Computed values

D03 GaFe3 by DFT-r2SCAN → net moment 1.81 μB per atom
GaS, sheet by DFT-HSE06 → theoretical smallest direct gap 3.446 eV
PdZnO2 in #53 by HSE06@PBE → theoretical band gap 2.68 eV
GeSi3O8 in #12 by r²SCAN+D3(BJ) → static permittivity 11.1
Mg2RbCsBr6 in #187 by HSE06@PBE → theoretical band gap 5.06 eV
TaW2ZrS8 in Pmm2 by PBE+D3(BJ) → density of states within about 0.4 eV of the Fermi level 0.455 states/eV per atom
cubic ReO3 in Pm-3m, +0.5% biaxial strain in the (110) plane by DFT-PBEsol → density 7.230 g/cm³, mean distance to the nearest neighbour 1.887 Å, shortest distance from O to its first shell of neighbours 1.885 Å, longest distance from O to its first shell of neighbours 1.893 Å, strain normal to the (110) plane -0.409 % [experiment: unstrained ReO3 (cubic, Pm-3m): density 7.424 g/cm³ (293 K, X-ray density)]
Al2CoTa in #123 by RPBE → density of states within about 0.2 eV of the Fermi level 0.670 states/eV per atom, mean Fermi velocity 3.832 10⁵ m/s
Zr2SrBaO6 in #123, biaxially strained by -0.8% in the (110) plane by DFT-PBE → lattice constant a 4.200 Å, lattice constant c 8.343 Å, density 5.680 g/cm³, mean distance to the nearest neighbour 2.256 Å, shortest distance from Ba to its first shell of neighbours 2.950 Å, longest distance from Ba to its first shell of neighbours 3.001 Å
ZnMgO2 in #160, (0001) biaxial strain, ε_∥ = +2.4%, ε_⊥ = 0 by rigid-ion Morse (force field) → energy relative to the unstrained cell 12.62 meV/atom, mean in-plane stress, positive in tension 6.700 GPa
Ti2W2Si3Ge in #25, biaxially strained by +2% in the (010) plane by revPBE → volume 15.6 Å³ per atom
Co6Sm6As17 in #217 by DFT-PBE → energy of formation -0.59 eV per atom